chalcopyrite cadmium silicon arsenide [I-42d], 2 GPa | SCAN+rVV10 | volume: 23.0 Å³/atom
Lu3NiGa2Ge3 [P-62m] | GGA-PBEsol | volume: 18.0 Å³/atom
tetragonal Ti12Cu3Ni [I4/mmm] | HSE12s | volume: 15.6 Å³/atom
rhombohedral PtNi3Se6 [R3] | rVV10 | volume: 19.1 Å³/atom